We ran HSE06 on r2SCAN geometries on a Ga atom (bonded to 4 O; 3.28 Å from the defect) at an O vacancy holding one H (charge -1; as H on metal; the missing O was bonded to 3 In and 1 Ga; nearest metals Ga at 1.5 Å, Zn at 1.9 Å, Ga at 2.2 Å, Zn at 3.2 Å and Ga at 3.3 Å) in InGaZnO4 in the amorphous phase (remark: such values missed their lab check; a learned potential made the glass; metals trap two of the electrons, and in HSE06 such forms are almost never as stable as charge +1) and found that its ⁷¹Ga quadrupolar coupling constant C_Q is 11.9 MHz.